Computed values

* triclinic C$_{28}$H$_{22}$N$_{4}$ (P$\bar{1}$, No. 2): HSE06 computed band gap 2.6 eV